DFT results

Compound; Symmetry; Case; Theory; Remark; Isotropic ²⁹Si hyperfine coupling a [MHz]; Axial ²⁹Si hyperfine coupling b (A∥ = a + 2b) [MHz]
diamond cubic Si; Fd-3m; Be on Si's site, charge -1, spin 1/2, about Cs symmetry, nucleus: Si with 4 Si at 2.36 to 2.38 Å, 5.78 Å from the atom with the most spin, mean of 2 alike; DD-PBE0 on HSE06 geometries; "probably depends on the cell's size; the isotropic part lacks core polarization"; -9.12; -4.49